Simulation summary

PBEsol predicts that KVCl6 (F-43m) (uniaxially strained by +1% along [111]) has an energy relative to the unstrained structure of 0.028 meV atom⁻¹ and a uniaxial stress σ (positive in tension) of 0.113 GPa. PBEsol predicts that Pb4SnSTe4 (I4/mmm) (-2.4% uniaxial strain along [001], other dimensions held) has an energy relative to the unstrained structure of 8.150 meV atom⁻¹ and a uniaxial stress σ (positive in tension) of -3.592 GPa. PBEsol predicts that K2TeBrCl5 (I4mm) (uniaxially strained by -1.2% along [100]) has an energy relative to the unstrained structure of 0.479 meV atom⁻¹ and a uniaxial stress σ (positive in tension) of -0.247 GPa. PET-OMat-S (machine-learned potential) predicts that wolframite-type indium tantalate ((001) in-plane biaxial strain of -1%) has an energy relative to the unstrained structure of 2.068 meV atom⁻¹ and an average in-plane normal stress (+ tensile, − compressive) of -2.684 GPa.